{"compound": "ordered Cd0.25Mg0.75O", "space_group": "P-4m2", "method": "optB88-vdW", "atomic volume [Å^3/atom]": 13}
{"compound": "Sc3ZnAl3Ge2", "space_group": "P-62m", "method": "AM05", "E_f [eV/atom]": -0.6}
{"compound": "cubic perovskite CsYbCl3", "method": "BLYP+D3(BJ)", "calculated minimum direct band gap [eV]": 0.790}
{"compound": "ordered Ba2Si0.5Ge0.5O4", "space_group": "Pmn21", "system": "at 8 GPa", "method": "HSE", "remark": "without LO-TO splitting", "top zone-centre optical mode [cm^-1]": 958}
{"compound": "TaInS2", "space_group": "P-6m2", "system": "under uniaxial strain of -1.2% in the [0001] direction", "method": "LDA (VWN)", "calculated band gap Eg [eV]": 0.0}
{"compound": "B2 IrAl", "space_group": "Pm-3m", "method": "WC", "remark": "without LO-TO splitting", "top zone-centre optical mode [cm^-1]": 289}
{"compound": "FeNi4", "space_group": "Immm", "method": "SCAN", "magnetic moment per atom [μB per atom]": 1.2, "experiment": "Fe0.2Ni0.8 (alloy, Fm-3m): saturation moment per atom = 1.04 μB"}
{"compound": "Ca2CdSeO6", "space_group": "R3", "system": "lattice parameters set to Ca2CdTeO6 values", "method": "r²SCAN", "remark": "without LO-TO splitting", "top zone-centre optical mode [cm^-1]": 637}